First-principles data

crystal & system & theory & remark & O K-edge XANES centroid energy (max. of 33 sites, range 528–548 eV, broadening 1 eV, calibrated to the expt. ZnO peak) [eV] & 1σ scatter in the centre of gravity of the oxygen K-edge absorption among 33 sites [eV] & O K-edge XAS centroid (528–548 eV, 1 eV broadening, calibrated to the measured ZnO peak, averaged over the 3 O sites bonded to 2 In) [eV] & centroid of the O K-edge X-ray absorption spectrum from 528 to 548 eV, broadened by 1 eV, aligned to the experimental peak of ZnO and averaged over the 5 O sites coordinated by 2 In and 1 Zn [eV] & centroid of the O K-edge X-ray absorption spectrum from 528 to 548 eV, broadened by 1 eV, aligned to the experimental peak of ZnO and averaged over the 4 O sites coordinated by 1 In and 1 Ga [eV] & center of gravity of the O K-edge absorption from 528 to 548 eV (mean of the 3 sites coordinated to 1 In, 1 Ga and 1 Zn, with 1 eV broadening, energy scale calibrated to the measured ZnO peak) [eV] \\
\hline
non-crystalline InGaZnO4 formed by cooling at 3 kelvin per picosecond & hydroxyl's O at interstitial H (charge +1) & r2SCAN with a full core hole & such values missed their lab check; a learned potential made the glass; some sites include a lasting rearrangement of the glass & 540.03 & 0.27 & 539.26 & 539.18 & 539.61 & 539.31 \\